DFT results

YIr$_3$B$_2$ [P6/mmm], N dopant on a B site (N$_{\mathrm{B}}$), on 1 of 12 sublattice sites by GGA-PBEsol -> energy of substitution 2.32 eV